First-principles data

With PBEsol, we obtain for Ba2CaWO6 (I4/m) (+2.4% biaxial strain in the (110) plane) an energy relative to the unstrained cell of 12.13 meV/atom and a mean in-plane stress, positive in tension of 5.519 GPa.
Calculations on Ge9 Si1 (I-4m2) (ε_biax = -1.2% in the (001) plane) with r2SCAN yield an energy relative to the unstrained cell of 3.273 meV/atom and a mean in-plane stress, positive in tension of -1.218 GPa.
With WC, we obtain for Sc3InN4 (R-3m) (+1.5% uniaxial strain along [1-100]) an energy relative to the unstrained cell of 2.871 meV/atom and a uniaxial stress, positive in tension of 5.217 GPa.
Calculations on Al1 Ga5 N6 (R3) (ε_[0001] = -1.6%, uniaxial) with MACE-MPA-0 (machine-learned potential) yield an energy relative to the unstrained cell of 3.056 meV/atom and a uniaxial stress, positive in tension of -5.272 GPa.
With PBE, we obtain for C2 Hf1 Si1 (P63mc) ((0001) plane strained biaxially by +1.5%, remaining dimensions unchanged) an energy relative to the unstrained cell of 6.661 meV/atom and a mean in-plane stress, positive in tension of 5.238 GPa.
With PET-MAD-S 1.6 (machine-learned potential), we obtain for Ga6N5P (P3m1) (+1% biaxial strain in the (0001) plane) an energy relative to the unstrained cell of 2.536 meV/atom and a mean in-plane stress, positive in tension of 3.171 GPa.
Calculations on copper gallium sulfide (P3m1) ((10-10) plane strained biaxially by +2%, remaining dimensions unchanged) with PET-OMAD-S (machine-learned potential) yield an energy relative to the unstrained cell of 7.990 meV/atom and a mean in-plane stress, positive in tension of 3.264 GPa.
Calculations on Ti4NbN5 (C2/m) (+2% biaxial strain in the (010) plane, other dimensions held) with GFN1-xTB (tight binding) yield an energy relative to the unstrained cell of 11.94 meV/atom and a mean in-plane stress, positive in tension of 9.757 GPa.
Calculations on Al4 Bi1 P2 Sb1 (Pmm2) (ε_[010] = +1.2%, uniaxial) with PBEsol yield an energy relative to the unstrained cell of 1.017 meV/atom and a uniaxial stress, positive in tension of 1.090 GPa.
Calculations on MnFe3 (P4/mmm) (+2% biaxial strain in the (110) plane) with SevenNet-l3i5 (machine-learned potential) (remark: doubtful: it relaxed to a cell whose proportions differ from the given one's by over 8%) yield an energy relative to the unstrained cell of 1.485 meV/atom and a mean in-plane stress, positive in tension of 0.491 GPa.
With PBE+D3(BJ), we obtain for Sb2Se2Te (R-3m) (+2% biaxial strain in the (0001) plane) an energy relative to the unstrained cell of 5.397 meV/atom and a mean in-plane stress, positive in tension of 1.533 GPa.
With PET-OMat-S (machine-learned potential), we obtain for As3 Ga4 P1 (I-42m) (ε_biax = -4.5% in the (001) plane) an energy relative to the unstrained cell of 34.34 meV/atom and a mean in-plane stress, positive in tension of -5.681 GPa.
With r2SCAN, we obtain for high tridymite (silica) (ε_[11-20] = +2.4%, uniaxial) an energy relative to the unstrained cell of 4.631 meV/atom and a uniaxial stress, positive in tension of 3.830 GPa.
With PET-MAD-S 1.6+D3(BJ) (machine-learned potential), we obtain for Ba2YNbO6 (Fm-3m) (-0.5% biaxial strain in the (111) plane) an energy relative to the unstrained cell of 0.580 meV/atom and a mean in-plane stress, positive in tension of -1.254 GPa.
With PBE+D3(BJ), we obtain for Mo1 S2 Se2 W1 (P-6m2) (+2% axial strain along [1-100] at fixed cross-section) an energy relative to the unstrained cell of 4.827 meV/atom and a uniaxial stress, positive in tension of 4.081 GPa.
With GFN1-xTB (tight binding), we obtain for GaAl2As3 (Imm2) (-1.2% uniaxial strain along [100]) an energy relative to the unstrained cell of 0.815 meV/atom and a uniaxial stress, positive in tension of -0.982 GPa.